Q: What does rev-vdW-DF2 give for the carbon-depositing step CCHCHC* → CHCHC* + C* on the (111) face of rhodium?
A: The C-C distance in the transition state (breaking bond) is 2.08 Å, the magnitude of the transition state's imaginary frequency (rigid slab) is 418 cm-1, the net Bader charge on the adsorbate in the transition state is -0.69 e and the zero-point correction to the forward barrier is -0.07 eV.

Q: What does rev-vdW-DF2 give for CH<sub>3</sub>C(O)CHCCH<sub>2</sub>* → CH<sub>3</sub>CO* + CH<sub>2</sub>CCH* on Si-terminated IrSi(011) (b < a < c)?
A: The C-C distance in the transition state (breaking bond) is 2.19 Å, the magnitude of the transition state's imaginary frequency (rigid slab) is 341 cm-1, the net Bader charge on the adsorbate in the transition state is -1.54 e and the zero-point correction to the forward barrier is -0.05 eV.

Q: What does rev-vdW-DF2 give for the reaction CH2CO* → CH2* + CO* on Ni(111)?
A: The C-C distance in the transition state (breaking bond) is 1.73 Å, the magnitude of the transition state's imaginary frequency (rigid slab) is 407 cm-1, the net Bader charge on the adsorbate in the transition state is -0.57 e and the zero-point correction to the forward barrier is -0.08 eV.

Task: estimate the rev-vdW-DF2 result for C<sub>2</sub>H<sub>5</sub>(a) → CH<sub>3</sub>(a) + CH<sub>2</sub>(a) on the tungsten (110) surface.
Answer: C-C distance in the transition state (breaking bond) 2.11 Å, magnitude of the transition state's imaginary frequency (rigid slab) 620 cm-1, net Bader charge on the adsorbate in the transition state -0.77 e and zero-point correction to the forward barrier -0.12 eV

Task: estimate the rev-vdW-DF2 result for the reaction CCC* → C2* + C* on Co/Si-terminated CoSi(100).
Answer: C-C distance in the transition state (breaking bond) 2.12 Å, magnitude of the transition state's imaginary frequency (rigid slab) 398 cm-1, net Bader charge on the adsorbate in the transition state -2.99 e and zero-point correction to the forward barrier -0.06 eV

Task: estimate the rev-vdW-DF2 result for CH<sub>3</sub>C(a) → CH<sub>3</sub>(a) + C(a), NiSi(111), Ni/Si termination.
Answer: C-C distance in the transition state (breaking bond) 2.05 Å, magnitude of the transition state's imaginary frequency (rigid slab) 513 cm-1, net Bader charge on the adsorbate in the transition state -1.87 e and zero-point correction to the forward barrier -0.08 eV

Task: estimate the rev-vdW-DF2 result for the reaction CHCHCH* → C2H2* + CH* on Cu(111).
Answer: C-C distance in the transition state (breaking bond) 2.13 Å, magnitude of the transition state's imaginary frequency (rigid slab) 301 cm-1, net Bader charge on the adsorbate in the transition state -0.91 e and zero-point correction to the forward barrier -0.08 eV

Q: What does rev-vdW-DF2 give for C<sub>2</sub>H<sub>2</sub>* → 2 CH* on Si-terminated NbSi<sub>2</sub>(10-12)?
A: The C-C distance in the transition state (breaking bond) is 1.82 Å, the magnitude of the transition state's imaginary frequency (rigid slab) is 384 cm-1, the net Bader charge on the adsorbate in the transition state is -2.18 e and the zero-point correction to the forward barrier is -0.09 eV.